Simulation summary

HSE06 (relaxed in HSE06) run on interstitial hydrogen in amorphous InGaZnO4, average over sites, Fermi energy at the conduction band bottom, with respect to ½H2 (remark: a learned potential made the glass; not checked against measurements; some of its traps are shallow in r2SCAN, and may ionise in a larger cell) finished: formation energy at charge -1 = 0.66 eV